Calculated properties

In2Ga2Se3Te [P3m1]; PBE+D4; direction-averaged hole mass m_h (harmonic mean): 0.140 m₀
Ta7W [Im-3m]; EAM (force field); cell volume per atom: 17.7 Å³ per atom
Rb2Mn3SnF12 [R-3m]; PBE+U; unit cell dimension a: 7.648 angstrom; c: 19.94 angstrom
NiS [Fm-3m]; DFT-PBE; net magnetic moment μ: 0.00 μB per atom